First-principles data

We ran r2SCAN molecular dynamics on the recoil ejection of WCl from the surface of (110) surface of tungsten, initially bare, with 4.7 chlorine atoms added per square nanometer (kick along the outward normal to the group WCl as a whole with ligands that it shared with its neighbours, which has 10 W-W, 1 W-Cl and 2 Cl-W bonds to the surface and whose W lies 1.83 Å below the highest atom, 0.85 nm² cell at 0 K, one trajectory after a recoil of 13.84 eV) and found that its local moment μ(WCl) (within atomic spheres, t = 15.72 fs) is 0.00 Bohr magnetons, its local moment μ(WCl) (within atomic spheres, t = 32.84 fs) is 0.00 Bohr magnetons, its local moment μ(WCl) (within atomic spheres, t = 52 fs) is 1.85 Bohr magnetons, its local moment μ(WCl) (within atomic spheres, t = 69.56 fs) is 2.41 Bohr magnetons, its local moment μ(WCl) (within atomic spheres, t = 95.32 fs) is 3.21 Bohr magnetons and its local moment μ(WCl) (within atomic spheres, t = 124.28 fs) is 3.59 Bohr magnetons.